a free-standing (001) film of 6 cation layers cut from monoclinic (P21/c) HfO2, 2×1 cell, bare, doped with 2 Al for Hf and 1 O vacancy per 53 Å² cell, dopants in the outermost cation layer by r2SCAN on r2SCAN+rVV10 geometries (remark: the same calculation in r2SCAN+rVV10 missed its lab check) -> segregation energy from the film's middle (negative if favorable) -1.153 eV per Al